DFT results

Task: estimate the r2SCAN+U result for ZnCoO2 in Pna2_1.
Answer: magnetic moment per atom 0.00 μ_B/atom

Q: What does r²SCAN give for calcium ferrite-type magnesium aluminate?
A: The magnetic moment per atom is 0.00 μ_B/atom.

Q: What does r2SCAN+rVV10 give for LiInTe2 in R-3m?
A: The magnetic moment per atom is 0.00 μ_B/atom.

Q: What does r²SCAN give for YRhSb in P6_3mc?
A: The magnetic moment per atom is 0.00 μ_B/atom.